CdO, (101)-oriented film, about 10 Å thick, with Mg for the outermost Cd by HSE06 => CBM depth below vacuum 3.93 eV
rhombohedral LaBiO3(10-11) slab (R-3, rhombohedral), 10.2 Å film by vdW-DF-cx => CBM depth below vacuum 2.98 eV